Computed values

formula; system; functional; remark; dissociation energy at 0 K [eV]
the gas-phase dissociation InCl2(NH3)⁻ → InCl2⁻ + NH3; -; ωB97M-V//ωB97X-D3(BJ); not checked against measurements; 0.29
gas-phase dissociation GeCl2(OtBu)⁺ → GeCl2⁺ + OtBu; -; ωB97M-V//ωB97X-D3(BJ); "not checked against measurements; the ion is at best metastable"; 4.12
gas-phase dissociation InH(NEtMe)⁻ → InH⁻ + NEtMe; -; ωB97M-V//ωB97X-D3(BJ); not checked against measurements; 2.44
dissociation of S2F2⁻ into SSF⁻ and F in the gas phase; parent molecule: disulfur difluoride; ωB97M-V//ωB97X-D3(BJ); not checked against measurements; 2.45
gas-phase dissociation Ru(EtCp)(CO)2⁺ (rearranged) → Ru(CO)2⁺ + EtCp; -; ωB97M-V//ωB97X-D3(BJ); not checked against measurements; 4.85
the gas-phase dissociation SnMe2Cl2⁻ → SnMeCl2⁻ + CH3; -; ωB97M-V//ωB97X-D3(BJ); not checked against measurements; 0.93
H⁺ elimination from TaH2⁺ in vacuum to yield TaH; -; ωB97M-V//ωB97X-D3(BJ); "not checked against measurements; a ground state's spin is unsure"; 8.83
the gas-phase dissociation InFBr⁻ → InF⁻ + Br; -; ωB97M-V//ωB97X-D3(BJ); not checked against measurements; 4.26
gas-phase dissociation Sn(CH2tBu)Cl3⁻ → Sn(CH2tBu)Cl2⁻ + Cl; -; ωB97M-V//ωB97X-D3(BJ); not checked against measurements; 2.40
the gas-phase dissociation MoOCl(OMe)⁻ → MoO(OMe) + Cl⁻; -; ωB97M-V//ωB97X-D3(BJ); not checked against measurements; 2.35
dissociation of CHBr2⁻ into CBr2⁻ and H in the gas phase; -; ωB97M-V//ωB97X-D3(BJ); not checked against measurements; 3.53
the gas-phase dissociation SiMe3(StBu)⁻ (in loosely held pieces) → SiMe3 + StBu⁻; -; ωB97M-V//ωB97X-D3(BJ); not checked against measurements; 1.93